DFT results

crystal & system & method & remark & energy gained by relaxing the in-plane lattice [meV per cation] \\
\hline
slab model of the orthorhombic Pca21 HfO$_2$ (111) surface (free-standing, 5 cation layers) & polar c axis, optimized in-plane lattice constants, as-cut surface areas used, unpassivated & r2SCAN+rVV10 & not checked against measurements; includes the effect of the field from its faces' net charge & 10.0 \\